{"formula": "low-density a-InGaZnO4 (ρ = 5.53 g/cm³)", "case": "Ga atom (bonded to 4 O; 2.94 Å from the defect) at interstitial H (charge -1; as a hydroxyl; nearest metals In at 2.5 Å, In at 2.7 Å, Ga at 2.9 Å, In at 3.0 Å and Ga at 3.0 Å)", "xc": "LAK on r2SCAN geometries", "remark": "such values missed their lab check; a learned potential made the glass; it may ionize in a larger cell; metals trap two of the electrons, and in HSE06 such forms are almost never as stable as charge +1", "quadrupole coupling C_Q of ⁷¹Ga [MHz]": -7.9}